crystal; case; functional; remark; C 1s BE (vs. E_vac of the adsorbate-free surface, one-point calibration to experiment) [eV]
α-Al2O3 (0001) (hydroxylated, bridging OH: 15.3 nm⁻²); "C atom (bonded to 3 H and Al; one of 2 alike) of intact adsorbed AlMe2(OiPr), coverage 0.73 × 10¹⁴ cm⁻²"; r²SCAN ΔSCF on r²SCAN+rVV10 geometries; its lab check passed, but had no case like this; 287.44
InGaZnO4 (amorphous, 6.9 surface OH per nm²); "C atom (bonded to 3 H and C; one of 3 alike) of intact adsorbed GaEt3, coverage 0.86 × 10¹⁴ cm⁻²"; r²SCAN ΔSCF on r²SCAN+rVV10 geometries; "its lab check passed, but had no case like this; one small patch, and a learned potential made the glass; the surface is metastable, as it has a lower form"; 289.22
Si(100)-(2×1):H,OH with one of each on every dimer and all OH along the same edge of the row; "C atom (in C6H16HfN2; bonded to 2 H, N and C; one of 2 alike) of the adsorbed product of the step O-H* + O-Hf(NEtMe)3* → (O)2Hf(NEtMe)2* + HNEtMe (earlier: Hf(NEtMe)4 binds at O-H and loses NEtMe as HNEtMe), coverage 0.85 × 10¹⁴ cm⁻²"; PBEsol ΔSCF on r²SCAN+rVV10 geometries; "its lab check passed, but had no case like this; the product may have lower forms"; 290.28
α-cristobalite SiO2(101) with 4.9 single silanols per nm²; "C atom (in C6H16NSi; bonded to 2 H, N and C; one of 2 alike) of the adsorbed product of the step O-H* + SiMe3(NEt2) → O-SiMe2(NEt2)* + CH4, coverage 0.61 per nm²"; PBEsol ΔSCF on r²SCAN+rVV10 geometries; "its lab check passed, but had no case like this; the product may have lower forms"; 291.15